formula; space group; case; functional; remark; result; expt.
Bi2Ge3O9; P6_3/m; -; M06-2X; -; "calculated widest band gap in the vicinity of the Fermi level 7.675 eV; calculated energy separation between the highest filled and lowest empty states 7.675 eV"; -
Mo5S7SeTe2; -; I substituting for Te (site 2 of 2) in a sheet, 25% I; r2SCAN meta-GGA; doubtful; valence band maximum below the vacuum level 4.41 eV; -
PdAuIn2; P-3m1; (10-10) face, 14.5 Å film; HSE06 hybrid DFT; -; calculated E_gap 0.00 eV; -
CuTa2O6; Imm2; (100) face, 5.7 Å film; DFT (PBEsol); -; calculated E_gap 0.00 eV; bulk CuTa2O6 (phase not stated): band gap 2.4 eV
WMoS3Te; Cm; freestanding sheet, 1 layer; PET-MAD-S 1.6+D3(BJ) (machine-learned potential); -; ΔEf -0.72 eV atom⁻¹; -
Hf4ZrTiN6; P-1; -; HISS; -; mean density of states in a window of roughly ±0.4 eV centred on EF 0.277 states/eV per atom; -
Ti3FeCoIr; I4/mmm; -; DFT (PBEsol); -; cell volume per atom 13.4 Å^3/atom; -
HfCrAlC; P-6m2; neutral Al interstitial, 32-atom cell; HSE06 hybrid DFT; doubtful; total magnetization of the cell 17.22 Bohr magnetons; -
CoNiCuAl; F-43m; (110) face, 6.0 Å film; r2SCAN meta-GGA; doubtful: it includes the strain energy of another functional's geometry; specific surface energy 1.88 J/m2; -
In3Al2PSb4; Cm; -; MACE-MPA-0 (machine-learned potential); -; bulk modulus K 48 GPa; -
Cs3RbNa2As2; P3m1; -; r2SCAN meta-GGA; -; cell volume per atom 39.5 Å^3/atom; -
Sc2GeO2; I4/mmm; -; MGGAC; -; "reflectivity at 589 nm 3.786 %; index of refraction at 589 nm 1.205; imaginary part of the refractive index at 589 nm 0.384; index of refraction at 193 nm 1.306; imaginary part of the refractive index at 193 nm 1.220"; -
CsClF6; R-3; -; SevenNet-l3i5 (machine-learned potential); -; cell volume per atom 18.8 Å^3/atom; -
Ti2NiZn5; I4/mmm; (100) face, 5.7 Å film; DFT (PBEsol); -; work function Φ 4.32 eV; -
Zr2Fe3Ge; P6_3/mmc; neutral Zr_Fe, 36-atom cell, from the pure elements; HSE06 hybrid DFT; doubtful: it includes the strain energy of another functional's geometry; energy of formation 1.79 eV; -
Ti5Sb; Cmmm; -; r²SCAN-L; -; mean density of states in a window of roughly ±0.2 eV centred on EF 1.152 states/eV per atom; -